Computed values

formula; case; functional; remark; result
Si(111), with one OH on each top Si atom; ordered monolayer of the aminosilane C8H21NSi (O-H* + R-SiMe2(NMe2) → O-SiMe2R* + HNMe2, R = butyl), 2.61 molecules per nm², 1 per cell; optB88-vdW on rev-vdW-DF2 geometries; not checked against measurements; reaction energy per molecule (from the uncoated surface and the gas, negative if favourable) -1.26 eV
the reaction Ta(CH3O)5(NH3)* → Ta(CH3OH)(CH3O)4(NH2)* on N-terminated ε-TaN(10-11); -; harmonic transition-state theory on optB88-vdW//rev-vdW-DF2; "the same calculation in rev-vdW-DF2 missed its lab check on barriers; the barrier may be too low, as DFT didn't follow the whole path; a much lower path may exist"; "log10 of the forward rate constant in s⁻¹ (200 °C) -6.5; log10 of the forward rate constant in s⁻¹ (300 °C) -3.1; log10 of the forward rate constant in s⁻¹ (400 °C) -0.8; log10 of the backward rate constant in s⁻¹ (300 °C) 1.9"